LiAlSnSiN4 (space group I-4) | the RPA on the rivals' mixture (on r2SCAN's orbitals) | ΔE_RPA relative to the competing phase mixture 22 meV/atom
Hf3C2Te (space group P6_3/mmc) | the RPA on the rivals' mixture (on r2SCAN's orbitals) | ΔE_RPA relative to the competing phase mixture 13 meV/atom
Ti2Mg3N4 (space group P-3m1) | the RPA on the rivals' mixture (on r2SCAN's orbitals) | ΔE_RPA relative to the competing phase mixture 36 meV/atom